* triclinic Cu3AgHg2Sn2S4Se4 [P1]: HSE (remark: doubtful: it includes the strain energy of another functional's geometry) ΔH_mix relative to Cu2HgSnS2Se2 (P1) and Ag2HgSnS2Se2 (P1) 8.996 meV/atom
* triclinic CuAgHgSnS2Se2 [P1]: r²SCAN ΔH_mix relative to Cu2HgSnS2Se2 (P1) and Ag2HgSnS2Se2 (P1) 4.761 meV/atom